Computed values

* W3MoIr2Cu2 (space group Pm): r2SCAN volume 14.4 Å³/atom
* monoclinic ZrGeSi (space group C2/c, no. 15): PBEsol volume 16.9 Å³/atom